Formula & Case & Functional & Remark & Isotropic ¹¹⁵In hyperfine coupling a [MHz] & Axial ¹¹⁵In hyperfine coupling b (A∥ = a + 2b) [MHz] \\
\hline
cubic In2O3 & F_i–Mg_In complex, charge -1, spin 1/2, on the In site with 6 O at a mean 2.18 Å, about C1 symmetry, nucleus: In with 5 O at 2.12 to 2.20 Å and 1 F at 2.13 Å, 3.11 Å from the atom with the most spin & DFT-HSE06 & a lower, rearranged state exists; the isotropic part lacks core polarization & -15.8 & -0.23 \\